DFT results

LiAg2SbI6 (P4/m) / SevenNet-l3i5+D3(BJ) (machine-learned potential) / cell volume per atom 34.6 Å^3/atom
Ta2Nb2C3Si (R3m), +1.5% uniaxial strain along [0001] / MACE-MPA-0 (machine-learned potential) / cell volume per atom 12.8 Å^3/atom
SrCaSn<sub>2</sub>O<sub>6</sub> (Fm-3m) / revTPSS / cell volume per atom 13.4 Å^3/atom
GaAlNAs (P3m1) / DFT (PBEsol) / cell volume per atom 16.1 Å^3/atom